First-principles data

Q: What does r²SCAN give for Ba2Sr8Mg [P4/mmm]?
A: The mean Bader charge (Ba) is 0.46 e, the mean Bader charge (Sr) is 0.17 e and the mean Bader charge (Mg) is -2.31 e.

Task: estimate the r²SCAN+rVV10 result for CsLuCuSe3 [P21/m].
Answer: mean Bader charge (Cs) 0.80 e, mean Bader charge (Lu) 1.89 e, mean Bader charge (Cu) 0.45 e and mean Bader charge (Se) -1.05 e

Task: estimate the r²SCAN result for PrB2C2 [P4/mbm].
Answer: mean Bader charge (Pr) 1.72 e, mean Bader charge (B) 1.72 e and mean Bader charge (C) -2.58 e

Q: What does r²SCAN+rVV10 give for CH3Cl3Te [P21/c]?
A: The mean Bader charge (C) is -0.39 e, the mean Bader charge (H) is 0.10 e, the mean Bader charge (Te) is 1.66 e and the mean Bader charge (Cl) is -0.52 e.

Task: estimate the r²SCAN result for La2Ag2Al [C2/m].
Answer: mean Bader charge (La) 1.29 e, mean Bader charge (Ag) -1.39 e and mean Bader charge (Al) 0.19 e

Q: What does r²SCAN give for Ti2MoCo6Ni3 [R3m]?
A: The mean Bader charge (Ti) is 1.43 e, the mean Bader charge (Mo) is 0.69 e, the mean Bader charge (Co) is -0.37 e and the mean Bader charge (Ni) is -0.44 e.

Task: estimate the r²SCAN result for LaPd3Si [P4mm].
Answer: mean Bader charge (La) 1.66 e, mean Bader charge (Pd) -0.76 e and mean Bader charge (Si) 0.62 e

Q: What does r²SCAN+rVV10 give for C15H10BrHgI2N3O [P21/m]?
A: The mean Bader charge (Br) is -0.11 e.

Task: estimate the r²SCAN result for SmPtSn [Pnma].
Answer: mean Bader charge (Sm) 1.61 e, mean Bader charge (Pt) -1.66 e and mean Bader charge (Sn) 0.05 e

Task: estimate the r²SCAN+rVV10 result for MnInSn2S5 [P21].
Answer: mean Bader charge (Mn) 1.17 e, mean Bader charge (In) 1.44 e, mean Bader charge (Sn) 1.06 e and mean Bader charge (S) -0.95 e

Task: estimate the r²SCAN+rVV10 result for B2 thorium monotelluride.
Answer: mean Bader charge (Th) 1.20 e and mean Bader charge (Te) -1.20 e

Q: What does r²SCAN give for Sr2MgAu3Sn4 [P-4m2]?
A: The mean Bader charge (Sr) is 1.44 e, the mean Bader charge (Mg) is 1.52 e, the mean Bader charge (Au) is -1.16 e and the mean Bader charge (Sn) is -0.23 e.

Task: estimate the r²SCAN result for Ir2SnP [P21/c].
Answer: mean Bader charge (Ir) -0.52 e, mean Bader charge (Sn) 0.85 e and mean Bader charge (P) 0.20 e

Q: What does r²SCAN give for Li2SnP6O18 [P1]?
A: The mean Bader charge (Li) is 0.92 e, the mean Bader charge (Sn) is 2.80 e, the mean Bader charge (P) is 3.87 e and the mean Bader charge (O) is -1.55 e.

Task: estimate the r²SCAN+rVV10 result for TlCuOsCl6 [C2].
Answer: mean Bader charge (Tl) 0.79 e, mean Bader charge (Cu) 0.89 e, mean Bader charge (Os) 1.38 e and mean Bader charge (Cl) -0.51 e

Q: What does r²SCAN+rVV10 give for Rb4K3O2I3 [Immm]?
A: The mean Bader charge (Rb) is 0.78 e, the mean Bader charge (K) is 0.79 e, the mean Bader charge (O) is -1.52 e and the mean Bader charge (I) is -0.82 e.

Task: estimate the r²SCAN result for Mg5Pd2Pt [Pbam].
Answer: mean Bader charge (Mg) 1.54 e, mean Bader charge (Pd) -2.33 e and mean Bader charge (Pt) -3.02 e

Task: estimate the r²SCAN result for BaCo2Ga3Al6 [P6/mmm].
Answer: mean Bader charge (Ba) 1.18 e, mean Bader charge (Co) -2.60 e, mean Bader charge (Ga) -0.31 e and mean Bader charge (Al) 0.83 e

Q: What does r²SCAN give for La2Ni2GaAl [Pm]?
A: The mean Bader charge (La) is 1.23 e, the mean Bader charge (Ni) is -1.24 e, the mean Bader charge (Ga) is -0.55 e and the mean Bader charge (Al) is 0.56 e.

Q: What does r²SCAN+U give for Na2BaNpCl8 [P2/m]?
A: The mean Bader charge (Na) is 0.90 e, the mean Bader charge (Ba) is 1.63 e, the mean Bader charge (Np) is 2.38 e and the mean Bader charge (Cl) is -0.73 e.

Q: What does r²SCAN give for Zr2Ti4Cu3N3 [C2/c]?
A: The mean Bader charge (Zr) is 1.56 e, the mean Bader charge (Ti) is 1.46 e, the mean Bader charge (Cu) is -1.10 e and the mean Bader charge (N) is -1.88 e.

Task: estimate the r²SCAN result for FeRhPd2 [P4mm].
Answer: mean Bader charge (Fe) 0.73 e, mean Bader charge (Rh) -0.32 e and mean Bader charge (Pd) -0.20 e

Q: What does r²SCAN give for CaRh2IrC [P4/mmm]?
A: The mean Bader charge (Ca) is 1.33 e, the mean Bader charge (Rh) is -0.11 e, the mean Bader charge (Ir) is -0.27 e and the mean Bader charge (C) is -0.84 e.

Task: estimate the r²SCAN result for yttrium selenite (Y2(SeO3)3) [P-1].
Answer: mean Bader charge (Y) 2.34 e, mean Bader charge (Se) 2.09 e and mean Bader charge (O) -1.22 e

Task: estimate the r²SCAN result for RbPaV2O8 [P-3m1].
Answer: mean Bader charge (Rb) 0.91 e, mean Bader charge (Pa) 3.08 e, mean Bader charge (V) 2.27 e and mean Bader charge (O) -1.07 e

Q: What does r²SCAN give for Sr2IrAuAl4 [Amm2]?
A: The mean Bader charge (Sr) is 1.35 e, the mean Bader charge (Ir) is -4.28 e, the mean Bader charge (Au) is -3.20 e and the mean Bader charge (Al) is 1.19 e.

Q: What does r²SCAN give for WFe4Al3 [P4/mmm]?
A: The mean Bader charge (W) is 0.14 e, the mean Bader charge (Fe) is -1.14 e and the mean Bader charge (Al) is 1.47 e.

Q: What does r²SCAN give for tetragonal perovskite SrNbO3 [I4/mcm]?
A: The mean Bader charge (Sr) is 1.63 e, the mean Bader charge (Nb) is 2.48 e and the mean Bader charge (O) is -1.37 e.

Task: estimate the r²SCAN+rVV10 result for Fr3ScS3 [C2/m].
Answer: mean Bader charge (Fr) 0.79 e, mean Bader charge (Sc) 1.79 e and mean Bader charge (S) -1.39 e

Task: estimate the r²SCAN+U result for Ba3VO5 [P4/ncc].
Answer: mean Bader charge (Ba) 1.55 e, mean Bader charge (V) 2.02 e and mean Bader charge (O) -1.33 e

Task: estimate the r²SCAN result for Nd2Zn5Pb [Cmcm].
Answer: mean Bader charge (Nd) 1.46 e, mean Bader charge (Zn) -0.35 e and mean Bader charge (Pb) -1.19 e

Task: estimate the r²SCAN result for K2Be2Si6O15 [Cmc21].
Answer: mean Bader charge (K) 0.89 e, mean Bader charge (Be) 1.77 e, mean Bader charge (Si) 3.35 e and mean Bader charge (O) -1.69 e